Calculated properties

| compound | space group | case | theory | remark | result |
|---|---|---|---|---|---|
| F adatom on Al(110) | - | - | r²SCAN+rVV10 | - | minimum adatom–Al distance in the ground-state adsorption geometry 1.67 Å; zad − z_top(clean) at the lowest-energy site 1.88 Å; net atomic charge from Bader analysis at the most stable site -0.92 e; abs(ms) of the adatom from Hirshfeld partitioning, lowest-energy adsorption site 0.00 μB |
| second transition state of the HF wet etch step cutting the W-N bond of WO2(OH)-NHWO2OH, a cluster standing in for the oxidised surface of tungsten nitride | - | 3 further explicit waters, etchant at 1 mol/L, a path on which the metal first binds the new group; at this point: W-N breaks and H transfer | B3LYP-D4/C-PCM | - | length of the W–N bond to the leaving group 2.432 Å; imaginary frequency magnitude 208 cm⁻¹ |
| 4H-silicon carbide | P6_3mc | nitrogen replacing carbon next to chlorine replacing carbon, 4H polytype, charge -1, spin 1/2, on the hexagonal site of C and the hexagonal site of C, about C1 symmetry | r²SCAN on HSE06 geometries | - | total carbon spin population 0.30 electrons; total chlorine spin population 0.02 electrons; total nitrogen spin population 0.00 electrons; total silicon spin population 0.68 electrons |
| tetragonal P42/nmc Hf0.5Zr0.5O2 with Ga substituting 3.12% of the cation sites and F substituting 1.56% of the anion sites | - | stress-free, one quasi-random Zr16Hf15GaO63F cell | HSE | not checked against measurements; the tetragonal cell is distorted, and is tetragonal only on average | average high-frequency dielectric constant ε∞ 4.49 |
| zinc-blende gallium(III) phosphide | - | gallium vacancy defect next to sulfur replacing phosphorus, in its lowest form at each charge | HSE | not checked against measurements | Ω_rel for q = -2 with EF at the valence-band maximum -11.4 Å³; relaxation volume ΔV_rel of the -2 charge state, Fermi energy at the conduction band edge -4.9 Å³; strain derivative of the defect formation energy, dE_f/dε, for biaxial tension in the (001) plane, q = -2, EF at the VBM 71 meV/%; minimum ∂E_form/∂ε over orientations, uniaxial tension along [110] with lateral relaxation, charge state -2, Fermi level at Ev 31 meV/%; formation energy change per unit tensile strain under [110] uniaxial stress, highest value over orientations, q = -2, EF at the valence band maximum 38 meV/% |
| monoclinic hafnia | - | tungsten replacing hafnium next to strontium replacing hafnium, charge -2, spin 1, about C1 symmetry, nucleus: Hf with 7 O at 2.06 to 2.26 Å, 3.4 Å from the atom with the most spin | HSE | - | N↑ − N↓ in the atom's Voronoi cell 0.004 electrons; d-orbital spin population in the atom's PAW sphere 0.003 electrons |
| reaction H2* + Cl* → HCl* + H* on Al/Cu-terminated θ-CuAl2(101) | - | - | harmonic transition-state theory on rev-vdW-DF2 | this method missed its lab check on barriers | base-10 logarithm of the per-site forward rate constant in s⁻¹ at 200 °C and unit coverages -2.7; base-10 logarithm of the per-site forward rate constant in s⁻¹ at 300 °C and unit coverages -0.6; base-10 logarithm of the per-site forward rate constant in s⁻¹ at 400 °C and unit coverages 0.9; log10 of the reverse rate constant in s⁻¹ at 300 °C, per site at unit coverages 11.0 |
| Ru(0001), with a quarter layer of O in hcp hollows (2×2) | - | recoil ejection of O from the surface, kick 25° from the outward normal at a random open azimuth to the O atom, which has 3 O-Ru bonds to the surface and is outermost, 1.01 nm² cell at 0 K | r²SCAN molecular dynamics | this method missed its lab check on differences between elements' cohesive energies; a weaker kick sends it skimming sideways, and might free it in the end | threshold recoil energy Eth 7.42 eV; ratio of threshold recoil energy to frozen-atom removal energy 1.24 |
| a single In adatom on bare TiC(100) | - | - | r²SCAN+rVV10 | - | distance to the closest C atom at the transition state for the easiest surface hop 2.74 Å; height h at the TS of the most favorable hop, above the top atom of the clean surface 2.37 Å; Bader charge at the transition state of the lowest-barrier hop 0.46 e; absolute Hirshfeld spin moment of the adatom at the saddle point of the easiest hop 0.00 μB |
| a-SiO2 slab with a surface OH concentration of 4.1 per nm² | - | reaction O-H* + Ta(NMe2)5 → O-Ta(NMe2)4* + HNMe2 (first ligand exchange), 1.45 nm² cell | HSE06-D3(BJ)//r²SCAN+rVV10 with a ωB97M-V cluster correction | not checked against measurements; one patch of a glass that a learned potential made | ΔE_ads of the pre-reaction complex (negative when bound) -1.24 eV; net energy change from isolated reactants to isolated products -1.65 eV; reaction energy from isolated reactants to adsorbed products (before desorption) -2.03 eV; desorption energy E_des of the gaseous product 0.38 eV |
| cubic Al1 Os1 | Pm-3m | cadmium replacing osmium | optB86b-vdW on r²SCAN geometries | not checked against measurements | Cd impurity formation energy, referenced to bulk Cd and bulk Os 1.05 eV |
| a-In–Ga–Zn–O with cation ratio In:Ga:Zn = 1:4:1 | - | O atom (bonded to 1 In, 2 Ga and 1 Zn; 3.02 Å from the defect) at an O vacancy (charge 0; the missing O was bonded to 1 In and 2 Ga; nearest metals In at 1.2 Å, Ga at 1.6 Å, Ga at 3.2 Å, Ga at 3.3 Å and Ga at 3.4 Å) | LAK on r²SCAN geometries | such values missed their lab check; a learned potential made the glass; includes a lasting rearrangement of the glass | ¹⁷O quadrupolar coupling constant C_Q -3.69 MHz |
| wurtzite gallium(III) nitride | - | magnesium replacing gallium next to lithium replacing gallium, in its lowest form at each charge | r²SCAN | the pair may not be bound; not checked against measurements | triple acceptor level (2−/3−) above Ev 1.47 eV; dε(-2/-3)/dP, referenced to the VBM 3 meV/GPa; pressure coefficient of the energy separation from the (-2/-3) level up to the CBM 33 meV/GPa |
| wurtzite aluminum nitride | - | silicon replacing aluminum next to calcium replacing aluminum, charge 0 | r²SCAN | such values missed their lab check | initial-state ΔBE(N 1s) vs. defect-free crystal (single atom at r = 3.4 Å from defect center) 0.29 eV; initial-state ΔBE(N 1s) vs. defect-free crystal (single atom at r = 3.6 Å from defect center) -1.10 eV |
| diffusion of the pair of substitutional Sb and a vacancy on Si sites along the Σ11 (113)[1-10] symmetric tilt grain boundary in fluorite CoSi2 | - | - | GGA-PBEsol | not checked against measurements | segregation energy referenced to the identical defect in bulk CoSi2 (negative values favor segregation) -2.45 eV |
| In-Ga-O in the amorphous phase (In:Ga at. ratio 1:2) | - | In atom (bonded to 6 O at 2.05 to 2.26 Å), defect-free, quenched sample 3 | r²SCAN | such values missed their lab check, which had only other elements; a learned potential made the glass | ¹¹⁵In NMR quadrupolar coupling parameter C_Q -192 MHz; EFG asymmetry parameter η 0.42 |
| alpha-aluminum oxide | R-3c | yttrium replacing aluminum next to gallium replacing aluminum, in its lowest form at each charge | DD-r²SCAN | not checked against measurements | P_min (q = 0), lowest principal value of the elastic dipole tensor Pij (P > 0 for expansion) 18.9 eV; median of the three elastic dipole tensor eigenvalues for the defect with charge 0 (positive when the crystal tends to expand) 32.1 eV; highest principal component of the elastic dipole tensor, P_max (charge state 0, positive for expansion of the host) 32.1 eV |
| a-In–Ga–Zn–O with cation ratio In:Ga:Zn = 10:1:1 | - | In atom (bonded to 6 O; 3.17 Å from the defect) at interstitial H (charge -1; as a hydroxyl; nearest metals Ga at 2.5 Å, In at 2.7 Å, In at 2.9 Å, In at 2.9 Å and In at 2.9 Å) | LAK on r²SCAN geometries | such values missed their lab check, which had only other elements; a learned potential made the glass; metals trap two of the electrons, and in HSE06 such forms are almost never as stable as charge +1 | ¹¹⁵In NMR quadrupolar coupling parameter C_Q -325 MHz |
| MgO | Fm-3m | Co on Mg's site, charge +1, atom: Mg with 6 O at 2.08 to 2.25 Å, 4.2 Å from the defect | r²SCAN | the ground state's spin is unsure | ground-state partial charge on magnesium from Bader analysis 1.67 e; change in Mg Bader charge relative to the perfect crystal 0.00 e |
| first transition state in the aqueous cleavage of the Si-O bond of Si(CH3)2(OH)-OSiH3 (a cluster model of a low-k organosilicate) by HF2⁻ with NH4⁺ | - | 3 further explicit waters, etchant at 1 mol/L, its parts already together, associative path; at this point: Si-F forms | B3LYP-D4/C-PCM | - | length of the Si–O bond to the leaving group 1.745 Å; imaginary frequency magnitude 131 cm⁻¹; incipient Si–F bond length 2.162 Å; ∠(forming bond, bond to LG) 171 degrees |
| MFM capacitor at 0 V (ferroelectric: tetragonal P4mm PbZr0.5Ti0.5O3 (001), both electrodes: V (001)) | - | 17 cation planes thick, ending in (Zr,Ti)O2, ordered alloy, bcc V strained to fit the film, abrupt single-domain model, at the interface that the polarization points toward | r²SCAN+rVV10 | not checked against measurements; the electrode is strained by up to 5.3% | O(film)–V(electrode) contacts per unit interface area 12.6 per nm²; minimum distance between O in the film and V in the electrode 2.06 Å; avg. contact length, film O to electrode V 2.06 Å; Ti(film)–V(electrode) contacts per unit interface area 15.7 per nm²; minimum distance between Ti in the film and V in the electrode 2.72 Å; avg. contact length, film Ti to electrode V 2.85 Å |
| Hf0.5Zr0.5O2 in the polar orthorhombic Pca2_1 structure with La replacing 12.5% and Ti replacing 6.25% of the cations, charge-balanced by vacancies on 3.12% of the O sites | - | stress-free, one quasi-random Hf13Zr13La4Ti2O62 cell | r²SCAN+rVV10 | - | calculated density 7.683 g/cm^3; effective polar vibrational mode frequency 277 cm⁻¹ |
| KTaO3 with the perovskite structure | - | (110) film at +2% biaxial strain, space group Cmm2, pseudocubic axes a ≤ b | r²SCAN+rVV10 | not checked against measurements | average Ta polar off-centering along a 0.000 Å; average b-axis polar displacement of tantalum atoms 0.000 Å; mean polar off-centring of tantalum along the c axis 0.106 Å |
| step CH3CH2OH* → CH2CH2OH* + H* on hfac-precovered Ir(111) (1.9 hfac/nm²) | - | 1.61 nm² cell, hfac: hexafluoroacetylacetonate | RPBE//rev-vdW-DF2 | not checked against measurements | reaction energy for separately adsorbed reactants and products 0.62 eV |